Computed values

Formula; Space group; Case; Functional; Result
Mg₃GeO₅; P1̄; nonmagnetic calculation; r²SCAN+U; mass density 4.20 g cm⁻³
CaIr₂O₅; P4₂/mnm; -; r²SCAN; "max. atomic moment 0.40 μ_B; saturation magnetisation μ_0M_s 0.22 T; magnitude of the spin polarisation of the Fermi-level density of states 35 %; ferromagnetic stabilization energy relative to the lowest competing magnetic order 4 meV per magnetic atom"
BaMn2N2; I4/mmm; -; r²SCAN; incompressibility 93 GPa
MnNb₂N₃; P6₃22; -; r²SCAN; "mass density 7.46 g cm⁻³; energy relative to the most stable decomposition products -4 meV/atom; energy of cohesion 6.18 eV atom⁻¹; Fermi-level density of states 0.02 per eV per atom"
BiTi₂O₅; P1̄; -; r²SCAN+U+rVV10; V/N 13.0 A^3/atom
Mg₂CoO₄; P4₁22; -; r²SCAN+U; "mass density 4.06 g cm⁻³; energy relative to the most stable decomposition products 49 meV/atom"
MgSiF6; R-3; -; HSE; calculated band gap Eg 10.41 eV
GdBi3O6; P-1; -; r²SCAN+rVV10; enthalpy of formation -1.93 eV atom⁻¹